DFT results

- rhombohedral Ga1 In1 O4 Zn1 (space group R3m, #160), neutral V_O center (next to 3 Ga), 28-atom cell: HSE06@PBE calculated widest gap in the density of states around EF 2.290 eV, calculated energy gap between occupied and unoccupied states 2.290 eV; vs experiment: undoped Ga1 In1 O4 Zn1 (R-3m): band gap = 3.5 eV (single crystal)
- orthorhombic Li1 O3 Ta1 (space group Cmcm, #63), F_O center (next to 2 Li and 1 Ta), 8.33% F: HSE06 calculated widest gap in the density of states around EF 5.033 eV, calculated energy gap between occupied and unoccupied states 0.000 eV; vs experiment: undoped Li1 O3 Ta1 (R3c): band gap = 4.7 eV
- triclinic ordered Ga0.5Al0.5As (space group P1, #1), In_Ga center (site 2 of 2), 1 in 8: AM05 calculated widest gap in the density of states around EF 1.241 eV, calculated energy gap between occupied and unoccupied states 1.241 eV
- orthorhombic ordered Mg0.25Cd0.25Zn0.5O (space group Amm2, #38), Ag_Cd center, 25% Ag: r²SCAN+D3(BJ)-ATM calculated widest gap in the density of states around EF 0.596 eV, calculated energy gap between occupied and unoccupied states 0.245 eV